TaPd [#129], substitutional Al impurity at the Ta site (AlTa), 1/16 substitution by HSE06 → density of states within about 0.4 eV of the Fermi energy 0.354 states/eV per atom
Ta5V2C7 [R-3m], P substituting for C (site 4 of 4), 14.3% P by HSEsol → density of states within about 0.4 eV of the Fermi energy 0.328 states/eV per atom
CsTe2O6 [#227], neutral O monovacancy (VO), 36 atoms per supercell by HSE12+SOC → density of states within about 0.4 eV of the Fermi energy 0.019 states/eV per atom
ZnCr2Te4 [#227], neutral Zn monovacancy (VZn), 28 atoms per supercell by PBEsol → density of states within about 0.4 eV of the Fermi energy 0.306 states/eV per atom, spin polarization around the Fermi energy 50.95 %, total spin magnetic moment of the cell 22.51 μ_B, largest local magnetic moment (spin contribution) 3.000 μ_B
ZrPt5Sb [#123], substitutional Hf impurity at the Zr site (HfZr), 1/4 substitution by PBEsol → density of states within about 0.4 eV of the Fermi energy 0.440 states/eV per atom
Zr3PdZn2 [#123], neutral Zn monovacancy (VZn), 24 atoms per supercell by PBEsol → density of states within about 0.4 eV of the Fermi energy 0.822 states/eV per atom
Pt10GeSi4 [C2/m], Cu substituting for Pt (next to 1 Ge, 6 Pt and 3 Si), 5% Cu by PBEsol → density of states within about 0.4 eV of the Fermi energy 0.260 states/eV per atom
TiPt7 [C2/m], Mo substituting for Ti, 1 in 4 by rev-vdW-DF2 → density of states within about 0.4 eV of the Fermi energy 0.930 states/eV per atom
LaPtGe3 [Fmm2] by r²SCAN → density of states within about 0.4 eV of the Fermi energy 0.256 states/eV per atom
ThCuAsO [#129] by PBEsol → density of states within about 0.4 eV of the Fermi energy 0.061 states/eV per atom
rock-salt LaTe by AM05+SOC → density of states within about 0.4 eV of the Fermi energy 0.703 states/eV per atom
CuGa4Al [I4/mcm], neutral Cu interstitial, 24-atom cell by r²SCAN → density of states within about 0.4 eV of the Fermi energy 0.299 states/eV per atom
La2Pt4Al3Si [#115] by PBEsol → density of states within about 0.4 eV of the Fermi energy 0.605 states/eV per atom
NbCo3Ni3Al [#38] by mBEEF → density of states within about 0.4 eV of the Fermi energy 0.628 states/eV per atom, spin polarization around the Fermi energy -34.65 %, largest local magnetic moment (spin contribution) 1.390 μ_B
FeNi2S4 [#141], substitutional Ge impurity at the Ni site (GeNi), 1/8 substitution by r²SCAN → density of states within about 0.4 eV of the Fermi energy 0.536 states/eV per atom
BaRuO3 [#186], substitutional Fe impurity at the Ru site (FeRu), x_Fe = 16.7% by rVV10+U (remark: doubtful: the cells may be in different spin or electronic states, so their differences needn't come from the stated change) → density of states within about 0.4 eV of the Fermi energy 0.424 states/eV per atom, spin polarization around the Fermi energy 14.94 %, total spin magnetic moment of the cell 1.179 μ_B, largest local magnetic moment (spin contribution) 3.089 μ_B
LaSn2O6 [#121] by r²SCAN → density of states within about 0.4 eV of the Fermi energy 0.724 states/eV per atom
SrIrSi [#129], neutral H in an interstitial position (H_i), 24 atoms per supercell by optB88-vdW → density of states within about 0.4 eV of the Fermi energy 0.434 states/eV per atom
Bi2O2Te [#139], substitutional Mg impurity at the Bi site (MgBi), 1/10 substitution by PBEsol → density of states within about 0.4 eV of the Fermi energy 0.160 states/eV per atom
Sr2TiOsO6 [#225], substitutional N impurity at the O site (NO), 1/18 substitution by PBEsol → density of states within about 0.4 eV of the Fermi energy 0.393 states/eV per atom
Ag16SiGe [C2/m] by PBEsol (remark: doubtful) → density of states within about 0.4 eV of the Fermi energy 0.259 states/eV per atom
Sr2AuIn7 [#99], neutral B in an interstitial position (B_i), 30 atoms per supercell by BEEF-vdW → density of states within about 0.4 eV of the Fermi energy 0.336 states/eV per atom
TiNbGaC [#187] by HSE06 → density of states within about 0.4 eV of the Fermi energy 0.237 states/eV per atom, G_VRH 124.4 GPa, polycrystalline Young's modulus (Hill) 303.5 GPa, C11 350.4 GPa, C12 104.6 GPa, C13 103.8 GPa
Ti3AlC2 [P63/mmc] by vdW-DF3-opt1 → density of states within about 0.4 eV of the Fermi energy 0.330 states/eV per atom